{"compound": "CaTeO4", "space_group": "P2/c", "method": "r2SCAN", "electronic dielectric permittivity εel (r2SCAN meta-GGA)": 3.52}
{"compound": "Si7B5C7", "space_group": "Cm", "method": "r2SCAN", "electronic dielectric permittivity εel (r2SCAN meta-GGA)": 6.78}
{"compound": "GaGeO2(AsO4)", "space_group": "C2", "method": "r2SCAN", "electronic dielectric permittivity εel (r2SCAN meta-GGA)": 2.85}
{"compound": "BaTa2O6", "space_group": "Pbam", "method": "r2SCAN", "electronic dielectric permittivity εel (r2SCAN meta-GGA)": 4.51}
{"compound": "LiPb3SiSe4Br3", "space_group": "P63", "method": "r2SCAN", "electronic dielectric permittivity εel (r2SCAN meta-GGA)": 6.16}
{"compound": "Zr3Ti6SbO20", "space_group": "P2", "method": "r2SCAN", "electronic dielectric permittivity εel (r2SCAN meta-GGA)": 6.14}
{"compound": "Ba2HfTiO6", "space_group": "Fm-3m", "method": "r2SCAN", "electronic dielectric permittivity εel (r2SCAN meta-GGA)": 5.04}
{"compound": "Al2SiO4F2", "space_group": "Pnma", "method": "r2SCAN", "electronic dielectric permittivity εel (r2SCAN meta-GGA)": 2.58}
{"compound": "KAu3S2", "space_group": "P-3m1", "method": "r2SCAN", "electronic dielectric permittivity εel (r2SCAN meta-GGA)": 5.74}
{"compound": "SmOBr", "space_group": "P4/nmm", "method": "r2SCAN", "electronic dielectric permittivity εel (r2SCAN meta-GGA)": 3.93}
{"compound": "SrHfO3", "space_group": "Pnma", "method": "r2SCAN", "electronic dielectric permittivity εel (r2SCAN meta-GGA)": 4.08}
{"compound": "Ba7I2F12", "space_group": "P-6", "method": "r2SCAN", "electronic dielectric permittivity εel (r2SCAN meta-GGA)": 2.82}
{"compound": "YCdPSe", "space_group": "P3m1", "method": "r2SCAN", "electronic dielectric permittivity εel (r2SCAN meta-GGA)": 8.62}
{"compound": "CsRbCuAs", "space_group": "Pmn21", "method": "r2SCAN", "electronic dielectric permittivity εel (r2SCAN meta-GGA)": 6.43}
{"compound": "Li2CaMgAl2N4", "space_group": "Pc", "method": "r2SCAN", "electronic dielectric permittivity εel (r2SCAN meta-GGA)": 4.68}
{"compound": "Ba4SiTe2", "space_group": "I-42d", "method": "r2SCAN", "electronic dielectric permittivity εel (r2SCAN meta-GGA)": 9.81}